Q: What does r2SCAN+rVV10 give for NaMnBi in P4/nmm, no. 129?
A: The hole effective mass mh* in the (001) plane is 0.33 mₑ and the effective mass of holes in the c direction is 3.4 mₑ.

Task: estimate the DFT-r2SCAN result for LiCaRhF6 in P-31c, no. 163.
Answer: effective mass of holes in the c direction 34 mₑ

Task: estimate the r2SCAN+U result for Ca2CoSbO6 in P21/m, no. 11.
Answer: effective hole mass parallel to b 0.87 mₑ, effective mass of holes at an angle of 2° to [101] 8.6 mₑ and effective hole mass mh parallel to [10−1] 24 mₑ

Task: estimate the r2SCAN+rVV10 result for C10H28Cl4P4Si in P-1, no. 2.
Answer: hole effective mass at 3° from the normal to the ac plane 7.0 mₑ and mh at 15° to the (001) plane normal 38 mₑ